First-principles data

We ran r²SCAN on Hf3Mn3BAs2 in P-62m and found that its density is 10.50 g/cm3, its atomisation energy per atom is 5.21 eV/atom and its DOS at the Fermi level is 0.271 per eV per atom.
We ran r²SCAN on ZrTa<sub>6</sub>B<sub>14</sub> in P6/m and found that its formation enthalpy is -0.7 eV/atom.